First-principles data

Au₇Sn in Fm3̄m; HSE12s; computed band-gap energy: 0.00 eV
Ca₂MgTe₃ in Cc; hybrid DFT (HSE06); computed band-gap energy: 3.60 eV
NiRh2 in Immm; DFT-PBEsol; computed band-gap energy: 0.00 eV
LaO₂ in C2/m; hybrid DFT (HSE06); computed band-gap energy: 5.18 eV
Hf₂V₃Ni in R3̄m; DFT-PBEsol; computed band-gap energy: 0.00 eV
VFeCoGa in F4̄3m, +0.8% biaxial strain in the (001) plane; PBEsol+SOC; computed band-gap energy: 0.00 eV
MgGa₂Se₃Te in P1; DD-r2SCANH+SOC; computed band-gap energy: 2.91 eV
RbCrS2 in R3m, -2% biaxial strain in the (10-10) plane; PBEsol0 (remark: doubtful: the step to a band edge, which was taken from another method's bands, may not hold here); computed band-gap energy: 3.04 eV
CoRh in Amm2; hybrid DFT (HSE06); computed band-gap energy: 0.00 eV
LaCuAl in Imm2; LAK; computed band-gap energy: 0.00 eV
InGa3P3As in R3m, on the lattice of InGa3P3Sb; evGW0@r2SCAN; computed band-gap energy: 0.92 eV
ZnSe in R3m; DFT-PBEsol; computed band-gap energy: 1.26 eV; vs measured: ZnSe (zincblende, F-43m): band gap = 2.67 eV